DFT results

Task: estimate the DFT-LDA result for a Bi substitutional on Te in CdHg$_{3}$Se$_{2}$Te$_{2}$ [Cmm2, No. 35] (1/8 substitution).
Answer: theoretical energy separation between the highest filled and lowest empty states 0.000 eV

In the lab, CaSi2 (R-3m) shows a formation enthalpy of -151 kJ/mol, or -0.522 eV/atom (C12, 298 K).
Task: estimate the PET-OMat-S (machine-learned potential) result for tr6-CaSi$_{2}$.
Answer: enthalpy of formation -0.37 eV atom⁻¹

Q: What does DFT (PBE) give for the (11$\bar{2}$0) face of Hf$_{3}$ZrN$_{4}$ [R$\bar{3}$m, No. 166] (8.0 Å thick layer)?
A: The average DOS within approximately ±0.2 eV of the Fermi level is 0.511 states/eV per atom.

Task: estimate the DFT (PBEsol) result for the (010) face of MgCd$_{3}$S$_{2}$Se$_{2}$ [Cm, No. 8] (10.5 Å thick layer).
Answer: conduction band minimum below the vacuum level 4.23 eV

Task: estimate the HSEsol result for WMo$_{3}$S$_{4}$Se$_{4}$ [Cm, No. 8].
Answer: theoretical widest band gap in the vicinity of the Fermi level 1.234 eV and theoretical energy separation between the highest filled and lowest empty states 1.234 eV

Q: What does DFT-LDA give for Mg$_{3}$SSe$_{2}$ [P3m1, No. 156] (remark: doubtful: it includes the strain energy of another functional's geometry)?
A: The enthalpy of formation is -1.31 eV atom⁻¹.

Q: What does hybrid DFT (HSE06) give for a Cl substitutional on Se (site 2 of 3) in WMoSSe$_{3}$ [P3m1, No. 156] (1/12 substitution)?
A: The theoretical widest band gap in the vicinity of the Fermi level is 0.671 eV, the theoretical energy separation between the highest filled and lowest empty states is 0.000 eV, the M$_{tot}$ per cell is 1 Bohr magnetons and the maximum site-projected spin moment is 0.247 Bohr magnetons.

Q: What does DFT-LDA give for neutral Pb on the Se site in Pb$_{2}$SSe [R$\bar{3}$m, No. 166] (28 atoms per supercell)?
A: The M$_{tot}$ per cell is 0.003 Bohr magnetons and the maximum site-projected spin moment is 0.001 Bohr magnetons.

Q: What does PBE0@PBE give for a sheet of Al2TeSe (remark: doubtful)?
A: The ionisation energy is 5.92 eV.

Q: What does DFT (PBEsol) give for neutral H in an interstitial position in willemite-II Si$_{3}$N$_{4}$ [I$\bar{4}$3d, No. 220] (supercell size: 28 atoms, chemical potential limit: N-rich) (remark: doubtful: it includes the strain energy of another functional's geometry)?
A: The E$_{form}$ is 2.98 eV.

Q: What does DFT (PBE) give for the (100) surface of tetragonal SrTiO3 [I4/mcm] (5.6 Å film)?
A: The mean nearest-neighbor separation is 1.974 Å, the slab thickness between the outermost nuclei is 4.701 Å and the minimum interatomic distance is 1.779 Å.

Task: estimate the DFT (PBEsol) result for a (010)-oriented film of CoNiSi$_{2}$ (thickness ≈ 12 Å, indices referred to the ordered cell, Ir substituted for the outermost Co).
Answer: work function φ 4.66 eV

Q: What does DFT (PBE) give for ScGaAl$_{2}$N$_{4}$ [P4mm, No. 99]?
A: The enthalpy of formation is -1.01 eV atom⁻¹.

Q: What does DFT (PBEsol) give for Hf$_{4}$CN$_{3}$ [Pm$\bar{3}$m, No. 221] (remark: doubtful: it includes the strain energy of another functional's geometry)?
A: The mixing enthalpy with respect to Fm$\bar{3}$m HfC and Fm$\bar{3}$m HfN is -42.19 meV atom⁻¹.

Task: estimate the DFT (PBE) result for Sn substituting for Ga in Ga2Al3 [C2/m] (1 in 16).
Answer: substitution energy 0.53 eV

Q: What does PET-MAD-S 1.6 (machine-learned potential) give for Ge2BiSbTeSe4 [Cm]?
A: The enthalpy of formation is -0.19 eV atom⁻¹.

Task: estimate the DFT-LDA result for a N substitutional on O (site 2 of 3) in MgZn$_{2}$O$_{3}$ [Cmc2$_{1}$, No. 36] (16.7% N doping) (remark: doubtful).
Answer: M$_{tot}$ per cell 0.226 Bohr magnetons and maximum site-projected spin moment 0.096 Bohr magnetons

Q: What does DFT (PBEsol) give for SnGeSi$_{6}$O$_{16}$ [C2/m, No. 12]?
A: The volume per atom is 8.6 Å³ per atom.

Q: What does DFT (PBE) give for the (110) surface of AuPt [P4/mmm] (9.9 Å film)?
A: The average DOS within approximately ±0.2 eV of the Fermi level is 0.866 states/eV per atom.

Q: What does DFT (PBE) give for a S substitutional on N (next to 3 Al and 1 Ga) in Ga$_{2}$AlN$_{3}$ [P3m1, No. 156] (1/12 substitution)?
A: The lattice parameter a is 3.247 Å, the c is 7.932 Å, the average distance from the dopant site to its 4 nearest neighbors is 2.297 Å and the volumetric strain based on volume per atom is 5.997 %.

When Pt2Si (I4/mmm) is measured, the work function is 5.6 eV (approximate mid-value of reported values).
Q: What does DFT (PBEsol) give for the (10-10) surface of Pt2Si [P-62m] (5.6 Å film)?
A: The work function φ is 5.23 eV.

Q: What does MACE-MPA-0 (machine-learned potential) give for the neutral O vacancy (VO) in Sr2LaRuO6 [R-3] (30-atom host supercell, chemical potentials taken from the elemental phases) (remark: not the ground state)?
A: The E$_{form}$ is 3.26 eV.

In experiments on AlN (P63mc), the ionisation energy is 9.5 eV (air-exposed epitaxial film, unchanged after sputter and anneal, synchrotron ARUPS).
Q: What does HSE06@PBE give for the (10$\bar{1}$0) face of layered hexagonal AlN (11.5 Å thick layer)?
A: The ionisation energy is 5.48 eV.

Q: What does DFT (r2SCAN) give for the (0001) face of hexagonal Lu$_{2}$O$_{3}$ (5.8 Å thick layer)?
A: The ionisation energy is 6.97 eV.

Q: What does rSCAN give for MgAl2 [P-3m1]?
A: The average DOS within approximately ±0.2 eV of the Fermi level is 0.335 states/eV per atom and the average v$_{F}$ is 12.26 10⁵ m/s.

In the lab, bulk HfO2 (phase not stated) shows a smallest direct gap of 5.9 eV.
Task: estimate the DFT-LDA result for the (010) surface of HfO2 [Pca21] (10.1 Å film).
Answer: theoretical direct gap E$_{g}$,dir 3.462 eV

Q: What does DFT (PBE) give for WIr$_{3}$O$_{8}$ [Cmmm, No. 65]?
A: The lattice parameter a is 6.482 Å, the cell length b is 6.553 Å and the c is 6.326 Å.

Task: estimate the vdW-DF-cx result for the (110) face of GeSiO$_{4}$ [C222$_{1}$, No. 20] (15.0 Å thick layer).
Answer: ionisation energy 8.20 eV

Task: estimate the DFT (PBEsol) result for ScV4N5 [P4/mmm] (remark: doubtful: it includes the strain energy of another functional's geometry).
Answer: enthalpy of formation -0.77 eV atom⁻¹

Q: What does DFT (PBEsol) give for neutral P on the Al site in cubic AlP (supercell size: 32 atoms, chemical potential limit: Al-rich) (remark: doubtful)?
A: The E$_{form}$ is 4.04 eV.

Task: estimate the DFT (PBEsol) result for a (0001) film of NbSi2 (about 9 Å thick, with Ti for the outermost Nb).
Answer: average DOS within approximately ±0.2 eV of the Fermi level 0.762 states/eV per atom

Task: estimate the DFT (r2SCAN) result for CdSiCTe [R3m].
Answer: lattice parameter a 3.930 Å, c 20.20 Å, crystal density 5.166 g cm⁻³, mean nearest-neighbor separation 2.113 Å and minimum interatomic distance 1.734 Å